First-principles data

Calculations on PbY2SnTa2O12 (P2/c) with r²SCAN yield a magnetic moment of 0.00 μB/atom.